calcite-type InBO3 (R-3c), (10-14) surface, against: CdTe / band alignment (HSE06, as a correction to r²SCAN+rVV10) / HSE06 CBO vs. CdTe: 0.37 eV / HSE06 VBO for holes coming from CdTe: 2.73 eV / lowest carrier injection barrier from CdTe calculated with the HSE06 hybrid functional: 0.37 eV